Calculated properties

rutile-type TiO2 with 1 La and 1 V substituted on the Ti sublattice per 16-formula-unit cell, lowest-energy configuration found, relaxed to zero stress, space group P1, parent rutile axes with a ≤ b by PBEsol on r²SCAN+rVV10 geometries (remark: not checked against measurements; the rutile cell is partly reconstructed; the rutile cell can't hold a distortion that may lower it) → mean Born effective charge of La along a 4.12 e, mean Born effective charge of La along b 4.19 e, mean Born effective charge of La along c 5.60 e, mean Born effective charge of O along a -2.86 e, mean Born effective charge of O along b -2.87 e, mean Born effective charge of O along c -3.52 e
the reaction CH3CH2OH* → CH3CHOH* + H* on Ir(111) precovered with 1.9 (MeCp) per nm², 1.61 nm² cell by optB88-vdW//rev-vdW-DF2 (remark: the same calculation in rev-vdW-DF2 missed its lab check on clean surfaces' barriers; any barrier to entering the layer is left out) → energy of the transition state relative to the gas-phase reactant 0.00 eV